First-principles data

Q: What does PBEsol give for a (101) film of LaYAu4 (about 10 Å thick, with Pd for the outermost Au)?
A: The electronic DOS in a window of about ±0.2 eV centered on the Fermi energy is 0.528 states/eV per atom.

Q: What does PBEsol give for a (10-10) slab of trigonal CoAuCu4Sn6 (P-3m1) (3.5 Å thin film)?
A: The electronic DOS in a window of about ±0.2 eV centered on the Fermi energy is 0.723 states/eV per atom and the spin polarization near the Fermi level is -22.44 %.

Q: What does PBEsol give for a (100) slab of orthorhombic TiVGe (Pnma) (6.6 Å thin film) (remark: doubtful: the cells may be in different spin or electronic states, so their differences needn't come from the stated change)?
A: The electronic DOS in a window of about ±0.2 eV centered on the Fermi energy is 0.953 states/eV per atom.

Q: What does r2SCAN give for tetragonal Sc2Ge (P4/nmm)?
A: The electronic DOS in a window of about ±0.2 eV centered on the Fermi energy is 0.609 states/eV per atom.

Task: estimate the HSEsol result for a (010) slab of monoclinic CuIn3 (P2_1/m) (15.8 Å thin film).
Answer: electronic DOS in a window of about ±0.2 eV centered on the Fermi energy 0.333 states/eV per atom

Task: estimate the MS-B86bl result for a sheet of HfPtSe3Te (C2/m) (1 layer).
Answer: electronic DOS in a window of about ±0.2 eV centered on the Fermi energy 0.200 states/eV per atom

Q: What does HSE06 give for rhombohedral Pd2Sn4Sb (R-3m)?
A: The electronic DOS in a window of about ±0.2 eV centered on the Fermi energy is 0.442 states/eV per atom.

Q: What does r2SCAN give for orthorhombic TaNiB (Cmcm)?
A: The electronic DOS in a window of about ±0.2 eV centered on the Fermi energy is 0.317 states/eV per atom.

Task: estimate the HSE12s result for the (010) surface of MnRh6Al5 (Cmmm) (18.9 Å film).
Answer: electronic DOS in a window of about ±0.2 eV centered on the Fermi energy 0.177 states/eV per atom, spin polarization near the Fermi level -2.24 % and largest on-site spin moment 4.391 μ_B

Task: estimate the HSE06 result for a (10-10) slab of hexagonal LaIrSn (P-62m) (6.4 Å thin film).
Answer: electronic DOS in a window of about ±0.2 eV centered on the Fermi energy 0.491 states/eV per atom

Q: What does r2SCAN+D3(BJ) give for NbSn2S4Se2 (C2/m)?
A: The electronic DOS in a window of about ±0.2 eV centered on the Fermi energy is 0.224 states/eV per atom.

Q: What does r2SCAN give for monoclinic Ta2Pt4Ni3 (C2/m)?
A: The electronic DOS in a window of about ±0.2 eV centered on the Fermi energy is 0.714 states/eV per atom.

Task: estimate the r2SCAN+SOC result for a (010) slab of orthorhombic Ir5Pt (Cmmm) (5.8 Å thin film).
Answer: electronic DOS in a window of about ±0.2 eV centered on the Fermi energy 1.196 states/eV per atom

Task: estimate the HISS+SOC result for monoclinic Sc2Zr2N3 (C2/m).
Answer: electronic DOS in a window of about ±0.2 eV centered on the Fermi energy 0.253 states/eV per atom

Q: What does AM05 give for a (101) slab of tetragonal RhPtCu4 (P4/mmm) (10.5 Å thin film)?
A: The electronic DOS in a window of about ±0.2 eV centered on the Fermi energy is 0.783 states/eV per atom.

Task: estimate the HISS result for the (010) surface of HfTiNi2 (P21/m) (5.9 Å film).
Answer: electronic DOS in a window of about ±0.2 eV centered on the Fermi energy 0.591 states/eV per atom

Q: What does r2SCAN+SOC give for a (010) slab of orthorhombic InPd4Sb3 (Imm2) (11.2 Å thin film)?
A: The electronic DOS in a window of about ±0.2 eV centered on the Fermi energy is 0.606 states/eV per atom.

Q: What does r2SCAN give for the (100) surface of TiNb3C2N2 (I4/mmm) (8.8 Å film)?
A: The electronic DOS in a window of about ±0.2 eV centered on the Fermi energy is 0.495 states/eV per atom.

Task: estimate the r2SCAN result for the (110) surface of VNi2Ga (Fm-3m) (4.0 Å film).
Answer: electronic DOS in a window of about ±0.2 eV centered on the Fermi energy 0.728 states/eV per atom

Task: estimate the r2SCAN result for a (100) slab of tetragonal SrPt2ZnGe (I-4m2) (6.5 Å thin film) (remark: doubtful).
Answer: electronic DOS in a window of about ±0.2 eV centered on the Fermi energy 0.418 states/eV per atom

Q: What does TM give for monoclinic NbMoS3Se (Pm)?
A: The electronic DOS in a window of about ±0.2 eV centered on the Fermi energy is 0.558 states/eV per atom.

Q: What does HISS give for a (110) slab of tetragonal Mg4In2N (I4_1/amd) (7.7 Å thin film) (remark: doubtful)?
A: The electronic DOS in a window of about ±0.2 eV centered on the Fermi energy is 0.339 states/eV per atom.

Task: estimate the LDA (VWN) result for a (001) slab of orthorhombic ScAu3 (Pmmn) (10.0 Å thin film).
Answer: electronic DOS in a window of about ±0.2 eV centered on the Fermi energy 0.464 states/eV per atom

Q: What does optPBE-vdW give for a (110) slab of tetragonal Hf3Ru2Ni (P4/mmm) (9.0 Å thin film)?
A: The electronic DOS in a window of about ±0.2 eV centered on the Fermi energy is 0.819 states/eV per atom.